Simulation summary

Compound; Space group; Case; Method; Remark; Result
orthorhombic In₂Ga₃AlP₆; Pmm2; -; DFT-r2SCAN; -; atomic volume 22 Å³/atom
tetragonal LaScOs; P4/nmm; -; PET-MAD-S 1.6 (machine-learned potential); "doubtful: it relaxed to a cell whose proportions differ from the given one's by over 8%; without LO-TO splitting"; ω_max(Γ) 267 1/cm
HfMoGe2; Imm2; -; MS-PBEl; -; atomic volume 18 Å³/atom
rhombohedral MnCo₄Ga₃; R-3m; -; DFT-PBEsol; -; "D(E) averaged from about 0.2 eV below to about 0.2 eV above EF 0.530 states/eV per atom; electron spin polarization in an energy window around EF 51.75 %; VRH shear modulus G 78.95 GPa; Hill Young's modulus EH 209.7 GPa; c11 353.0 GPa; c12 146.4 GPa"
tetragonal RuRhNiAl₃; P4mm; -; DFT-r2SCAN; -; "phonon-induced electrical resistivity parallel to the basal plane at 300 K 8.356 uOhm cm; phonon-limited electrical resistivity ρc at 300 K 8.292 uOhm cm; electron-phonon coupling constant λ 0.162; electronic mean free path at T = 300 K 26.09 nm"
VNi2Zn; P4/mmm; on the lattice of VRu2Zn; DFT (LDA); -; magnetization M 0.2 μB per atom
rhombohedral V₃Mo₃Au₂; R32; -; DFT-PBEsol; -; "c33 308.8 GPa; c44 113.9 GPa; largest atomic spin magnetic moment 0.366 μB; polycrystalline Poisson's ratio ν (Hill average) 0.346; polycrystalline P-wave velocity 5.396 km s⁻¹; aggregate shear-wave velocity VS 2.619 km s⁻¹"
ZrV5; P2/m; -; BEEF-vdW; -; D(E) averaged from about 0.4 eV below to about 0.4 eV above EF 1.725 states/eV per atom
tetragonal Fr₂BaCl₄; I4/mmm; -; DFT-PBEsol; -; enthalpy of formation -2.2 eV/atom
tetragonal Ba₁₀LaMg; I4/mmm; -; DFT-r2SCAN; -; enthalpy of formation 0.1 eV/atom
rhombohedral ordered W₀.₅Mo₀.₅O₃; R3m; at 8 GPa; revPBE0; -; calculated smallest direct gap 4.155 eV
trigonal HfSnS₄; P-3m1; -; rev-vdW-DF2; -; enthalpy of formation -1.1 eV/atom
PdCu2; C2/m; +1.2% uniaxial strain along [100]; MEAM (force field); -; atomic volume 12 Å³/atom
tetragonal MoRh; P4/mmm; -; optPBE-vdW; -; atomic volume 15 Å³/atom
tetragonal SrMgZnAl₂; I-4m2; on the lattice of SrMgZnGa2; DFT-PBEsol; -; ρ(300 K) 13 uOhm cm
cubic K₂VMnF₆; Fm-3m; -; DFT-PBEsol; -; atomic volume 14 Å³/atom
monoclinic HfSn₂Se₆; C2/m; -; rVV10; without LO-TO splitting; ω_max(Γ) 216 1/cm
Na2LiS3; Cm; -; DFT-HSE06; -; calculated band gap 2.9 eV
rhombohedral Cs₂RbInF₆; R-3; -; SevenNet-0 (machine-learned potential); -; lowest Γ-point phonon frequency excluding acoustic modes (imaginary reported as negative) 21.56 1/cm
cubic MgLiCuZn; F-43m; -; WC; -; enthalpy of formation 0.0 eV/atom
CoBi2O6; P-31m; +0.8% uniaxial strain along [0001]; r²SCAN+rVV10; -; "D(E) averaged from about 0.2 eV below to about 0.2 eV above EF 0.270 states/eV per atom; electron spin polarization in an energy window around EF -93.79 %; largest atomic spin magnetic moment 2.706 μB; strain-induced change in total energy 0.247 meV/atom; uniaxial stress σ (positive in tension) 0.843 GPa"
rhombohedral NaYSSe; R3m; -; DFT-PBEsol; -; "ρ 3.940 g cm⁻³; average nearest-neighbor distance 2.808 Å; lattice parameter a 4.009 Å; cell parameter along the c axis 20.25 Å; average distance from the Na site to its 6 nearest neighbors 2.951 Å"
cubic Ba₃AlO; Pm-3m; -; DFT (LDA); -; "polycrystalline Poisson's ratio ν (Hill average) 0.288; polycrystalline P-wave velocity 3.676 km s⁻¹; aggregate shear-wave velocity VS 2.006 km s⁻¹; Debye temperature derived from elastic moduli 212.9 K"
Mg2Pd3Sb; P-3m1; +1.2% biaxial strain in the (0001) plane; DFT-r2SCAN; -; atomic volume 17 Å³/atom